TaRh₃ (R3̄m, #166), (0001) surface plane, 17.7 Å film | HSE06 hybrid DFT | N(E) within ~0.2 eV of E_F 0.554 states/eV per atom
FeCoPt (Imm2, #44), (1 0 0) surface plane, 3.9 Å film | r2SCAN meta-GGA | N(E) within ~0.2 eV of E_F 0.960 states/eV per atom | spin polarisation in the vicinity of the Fermi level -71.78 % | maximum local spin moment 3.182 μ_B